Hf5Au in C2/m; DFT-r2SCAN; D$_{calc}$: 14.19 g/cc; avg. NN distance r$_{NN}$: 2.956 Å; a: 10.76 Å; b: 3.251 Å; lattice constant c: 7.900 Å; β angle of the conventional unit cell: 112.7 degrees
BaPb$_4$Te$_5$ in Immm; DFT-HSE06; D$_{calc}$: 7.318 g/cc; avg. NN distance r$_{NN}$: 3.251 Å; a: 4.674 Å; b: 6.631 Å; lattice constant c: 23.49 Å; mean Te-site bond distance (CN = 6): 3.316 Å